{"formula": "Co₂Ni₂Cu", "sg": "P-3m1", "xc": "r2SCAN", "crystallographic density D_x [g/cc]": 9.23, "energy relative to competing phases [meV atom⁻¹]": 31, "cohesive energy (E_coh) [eV/atom]": 4.52, "electronic density of states at the Fermi level N(E_F) [per eV per atom]": 0.63}
{"formula": "Cs7In7Al2S16", "sg": "P1", "xc": "r2SCAN+rVV10", "bulk modulus [GPa]": 27}
{"formula": "Na₂Ho₃Ir₄Ge₁₀", "sg": "P4/mbm", "case": "face: (0 0 1)", "xc": "r2SCAN", "relative area of the {001} form in the equilibrium morphology [%]": 3}
{"formula": "La₂Sn₃N₆", "sg": "C2/m", "xc": "r2SCAN", "net magnetization [μ_B/atom]": 0.00}